Calculated properties

- W_4 on clean rutile TiO2(110), unreacted adsorbed state: r2SCAN+rVV10 (remark: this method missed its lab check; depends on the slab's thickness) energy difference between heaped or upright and flat-lying structures (former minus latter) 0.34 eV
- gaseous SrS, name: strontium monosulfide: binary-encounter-Bethe (BEB) theory on G0W0 levels//ωB97X-D3(BJ) (remark: not checked against measurements) E(σ_max) for electron-impact ionization 35 eV
- ZnInGaO4 (space group #160), substitutional B on the Ga site (B(Ga)), ordered structure, charge state +2, off-center B, free-carrier scattering neglected, defect concentration 1 × 10²⁰ cm⁻³: r2SCAN + T-matrix and Boltzmann transport (remark: this method missed its lab check on dopants that give free carriers; the real, disordered material conducts heat much less well) average mass-only phonon-defect scattering rate at 1.5 THz 0.34 ns⁻¹, average mass-only phonon-defect scattering rate at 4 THz 3.6 ns⁻¹
- SiO2 (space group P3121), cleavage on the (11-20) plane, α-quartz structure, a corrugated cut whose sides interlock by 1.05 Å, with O outermost on both sides: PBEsol on rescaled r2SCAN geometries (remark: not checked against measurements; may be of another magnetic state; may depend on the slab's thickness) rigid W_sep (both faces together, unrelaxed) 7.07 J/m2
- clean Cu2O(111) surface, surface Cu atom (bonded to O, and to C of the adsorbate; 0.6 Å below the adsorbate-free surface's top heavy atom) beside reacted Hf(MeCp)2Me(OMe) (split into C13H17HfO (on O) and CH3 (on Cu)), adsorbed at an areal density of 0.81/nm²: r2SCAN ΔSCF on r2SCAN+rVV10 geometries (remark: its lab check passed, but had no case like this; another termination may be more stable; the surface is metastable, as it has a lower form; includes a rearrangement of the slab; its calibration, in a metal, may not carry over; other products may be lower; less sure for a transition metal in a compound) E_B(Cu 2p3/2) (adsorbate-free surface E_vac = 0, calibrated to one experimental line) 937.45 eV
- wurtzite-phase ZnO(10-10) carrying 3.0 terminal OH/nm², 3.0 bridging OH/nm² and 3.0 H2O/nm², reaction O-H* + SiH3(NiPr2) → O-SiH3* + HNiPr2 (first ligand exchange), in-plane supercell area 1.34 nm²: HSE06-D3(BJ)//r2SCAN+rVV10 (remark: r2SCAN+rVV10 missed its lab check on barriers; a higher saddle may lie on the way; a lower path may exist; the saddle covers only a later part of the step; the saddle covers only part of the step; the saddle may be that of another motion) reverse activation energy, taken as the largest rise from a minimum to a saddle point 0.51 eV
- β-Si3N4 (0001) facet functionalized with NH2 at 6.0/nm² and NH at 6.0/nm², N atom (in Cl3H5HfN3Ti; bonded to 2 H and Hf; donating an H bond to N) of the adsorbed product of the step Hf-N-H* + TiCl4 → Hf-N-TiCl3* + HCl (earlier: HfCl4 binds at N-H and loses Cl as HCl, then NH3 replaces the grafted group's Cl with NH2, releasing HCl (three times)), adsorbed at an areal density of 0.67/nm²: HSE06 ΔSCF on r2SCAN+rVV10 geometries (remark: not checked against measurements; the product may have lower forms) N 1s binding energy shift relative to N bonded to 3 H in gas-phase NH3 -4.49 eV
- GaAs (space group F-43m), Te on As's site at the perfect screw dislocation, Burgers vector 1/2⟨110⟩, line along ⟨110⟩, core structure: glide set, reconstructed with a double period, one defect per 16.0 Å of line: r²SCAN nearest-neighbor distance of Te in bulk, q = +1 2.68 Å, Löwdin atomic charge on Te in the bulk (q = +1) 0.30 e